We ran HSE on an Os-for-Mg substitution in B1 MgO (charge +2, spin 1, about D4h symmetry, nucleus: O with 1 Os at 2.05 Å and 5 Mg at 2.14 to 2.21 Å, 2.05 Å from the atom with the most spin, mean of 4 alike) and found that its ¹⁷O A_iso is -1.58 MHz, its ¹⁷O anisotropic hfi parameter (A∥ − a)/2 is -4.47 MHz, its ¹⁷O C_Q is -4.55 MHz, its η_Q is 0.44, its Voronoi atomic spin population ρ is 0.047 electrons and its p-projected spin magnetization within the atom's PAW sphere is 0.027 electrons.